Simulation summary

We ran PBE on TlBi2(11-20) [P6/mmm] (11.5 Å thick layer) and found that its mean distance to the nearest neighbour is 3.231 Å, its distance between the film's outermost nuclei is 8.603 Å and its shortest distance between two atoms is 3.115 Å.